{"compound": "trigonal HfV2SiC4", "space_group": "P3m1, No. 156", "method": "PBEsol", "volume [Å³/atom]": 11.8}
{"compound": "triclinic C15H26O3S", "space_group": "P1, No. 1", "system": "at 1.5 GPa", "method": "LDA", "remark": "doubtful", "hole mass (harmonic mean over directions) [m_e]": 5.150}
{"compound": "monoclinic RuCo2Ni", "space_group": "Cm, No. 8", "system": "+1.5% biaxial strain in the (010) plane", "method": "PBEsol", "magnetic moment [μB/atom]": 0.82}
{"compound": "orthorhombic MgSc5Ni3Ag3", "space_group": "Imm2, No. 44", "method": "PET-OMat-S (machine-learned potential)", "lowest optical phonon at the zone centre (negative if imaginary) [cm⁻¹]": 42.35}
{"compound": "monoclinic ordered Mg0.25Hg0.75Se", "space_group": "C2/m, No. 12", "method": "WC", "remark": "doubtful: the gap is so narrow that the bands may be inverted", "hole mass (harmonic mean over directions) [m_e]": 0.383}
{"compound": "hexagonal PdPtGe", "space_group": "P63mc, No. 186", "system": "+2.4% biaxial strain in the (0001) plane", "method": "TM", "density of states within about 0.2 eV of the Fermi level [states/eV per atom]": 0.374}
{"compound": "monoclinic ordered GaTe0.25Se0.75", "space_group": "Cm, No. 8", "system": "+2.4% uniaxial strain along [010], other dimensions held", "method": "PBEsol0", "calculated smallest direct gap [eV]": 1.891}
{"compound": "monoclinic Sr2Sc2O5", "space_group": "C2/m, No. 12", "method": "LDA", "remark": "doubtful: it includes the strain energy of another functional's geometry", "formation energy [eV/atom]": -3.71}